When ordered Rb0.5K0.5CaAs (P4mm) is calculated with DD-RSH-CAM, the computed smallest direct gap is 2.482 eV.

When ordered W0.25Mo0.75SeTe (P3m1) (under +2.25% shear between [1-100] and [11-20]) is calculated with rVV10, the computed smallest direct gap is 0.440 eV.

When Ba4OSb2 (I4mm) is calculated with hybrid DFT (HSE06), the computed smallest direct gap is 1.194 eV.

We ran hybrid DFT (HSE06) on LiNa2S3SbSe (Cm) and found that its computed smallest direct gap is 2.731 eV.

When AsB4PSb2 (Pmm2) is calculated with DFT (LDA), the computed smallest direct gap is 0.344 eV.

We ran TASK on In5AlP4As2 (P3m1) and found that its computed smallest direct gap is 1.569 eV.

When ordered Ga0.5Al0.5N (P3m1) ((10-10)-plane biaxial strain: -2.4%) is calculated with DFT (LDA), the computed smallest direct gap is 3.175 eV.

We ran HSE12 on N2O2S3 (C2/c) and found that its computed smallest direct gap is 2.488 eV.